At the PBE+D3 level, a neutral silicon-site vacancy (VSi) (site 2 of 2) in ordered Sn0.25Si0.75O2 in Cmmm (24-atom cell) (remark: doubtful: the moment doesn't fit the electron count, so bands are partly filled on this k-mesh) shows a M_tot per cell of 2.271 Bohr magnetons and a largest local spin magnetic moment μ_spin of 0.552 Bohr magnetons.

At the GGA-PBEsol level, PtPdGeSi in Pmc21 shows a bulk modulus B of 167 GPa.

At the GGA-PBEsol level, the (100) surface of Ga2AlPAs2 in I-4m2 (4.0 Å film) shows an average nearest-neighbour interatomic distance of 2.350 angstrom, a separation of the film's two opposite outermost atomic planes of 3.197 angstrom and a shortest nearest-neighbor distance of 2.282 angstrom.

At the r²SCAN level, the (010) surface of PdNiGeSi in P21/m (5.1 Å film) (remark: doubtful) shows a mean density of states in a window of roughly ±0.2 eV centred on EF of 0.389 states/eV per atom.